When the etch step (*Ge)(*Si)SiF2 + HF(g) → (*Si)SiF3 + *GeH (HF breaking the Si-Ge back bond; once the site has reacted with 1 F2) on 2×1-reconstructed Si₀.₅Ge₀.₅(100) surface, one F per dimer atom (initial coordination shell of one Si at the site: 2 F at 1.59 and 1.59 Å, 1 Si at 2.34 Å, 1 Ge at 2.38 Å, supercell area 1.22 nm²) is calculated with ωB97M-V//r²SCAN+rVV10 with a CCSD(T) cluster correction (remark: not checked against measurements; one random arrangement of the alloy), the E_ads of the reactant prior to reaction (more negative = stronger binding) is -0.46 eV and the reaction energy with the separated reactants as the zero of energy is -1.06 eV. When the reaction Ge2H6(g) → Ge2H5* + H* (dissociative adsorption) at neighbouring atoms of two dimers in one row (bare Si and bare Si) on clean Si(001)-2x1 (surface cell area 2.36 nm²) is calculated with r²SCAN+rVV10 (remark: not checked against measurements), the adsorption energy before reaction, E(adsorbed) − E(separated) is -0.71 eV and the reaction energy with the separated reactants as the zero of energy, to the product is -2.46 eV. When the reaction GeH4(g) → GeH3* + H* (dissociative adsorption; GeH3 goes to the C atom and H to the Si atom) at an atom of a step's edge and a top atom bonded to it (bare Si and bare C) on otherwise H-covered 4H-SiC(000-1) with bilayer steps (2.62 nm² cell) is calculated with r²SCAN+rVV10 (remark: not checked against measurements), the adsorption energy before reaction, E(adsorbed) − E(separated) is -0.37 eV and the reaction energy with the separated reactants as the zero of energy, to the product is -2.89 eV. When the etch step *Ta + *OH + HF(g) → *Ta-F + H2O(g) (HF turning OH into H2O) on noncrystalline Ta₂O₅ surface with 4.7 OH per 100 Å² (at a site with one Ta that starts bonded to O at 1.88, O at 1.93, O at 1.98, O at 2.01, O at 2.02 and O at 2.14 Å, 1.27 nm² cell) is calculated with RPBE//r²SCAN+rVV10 (remark: not checked against measurements; one patch of a glass that a learned potential made; the surface is metastable, as it has a lower form), the E_ads = E(surface + reactant) − E(surface) − E(reactant) is -0.61 eV, the ΔE (separated reactants → separated products) is 0.37 eV, the reaction energy from separated reactants to separated products at the most favorable site found is -0.61 eV and the reaction energy ΔE_r (free reactants to adsorbed products, desorption excluded) is -0.20 eV. When the etch step (*O)3SnF + HCl(g) → (*O)2SnClF···*OH (HCl adding across the Sn-O back bond; Sn in place of the reacting Si atom) on hydroxylated (101) face of α-cristobalite (SiO₂) bearing 4.9 Q³ silanols per nm² (1.63 nm² supercell) is calculated with HSE06-D3(BJ)//r²SCAN+rVV10 with a CCSD(T) cluster correction (remark: not checked against measurements), the E_ads = E(surface + reactant) − E(surface) − E(reactant) is -0.48 eV and the product energy minus the sum of the isolated reactant energies is -0.92 eV. When the reaction N-H* + SiMe3(NEt2) → N-SiMe3* + HNEt2 (first ligand exchange) on β-Si₃N₄(0001) surface with 6.0 NH₂/nm² and 6.0 NH/nm² (surface cell area 1.50 nm²) is calculated with HSE06-D3(BJ)//r²SCAN+rVV10 (remark: not checked against measurements), the adsorption energy before reaction, E(adsorbed) − E(separated) is -0.69 eV and the ΔE_rxn from the separated reactants to the separated products is -0.57 eV. We ran RPBE//r²SCAN+rVV10 on the reaction O-H* + MoO2Cl2 → O-MoO2Cl* + HCl (first ligand exchange) on hydroxylated monoclinic HfO₂(001) with 7.6 bridging OH/nm² (surface cell area 1.06 nm²) (remark: not checked against measurements) and found that its adsorption energy before reaction, E(adsorbed) − E(separated) is -0.22 eV, its ΔE_rxn from the separated reactants to the separated products is 0.00 eV, its E(adsorbed products) − E(separated reactants), before desorption is -0.05 eV and its desorption energy of the gaseous product is 0.05 eV. We ran RPBE//r²SCAN+rVV10 on the etch step (*Ge)2(*GeH)GeH + H2O(g) → (*Ge)2GeH(OH) + *GeH2 (H2O breaking the Ge-Ge dimer bond) on Ge(100)-(2×1), with one H on each dimer atom (1.28 nm² cell) (remark: not checked against measurements) and found that its E_ads = E(surface + reactant) − E(surface) − E(reactant) is 0.09 eV and its product energy minus the sum of the isolated reactant energies is 0.45 eV.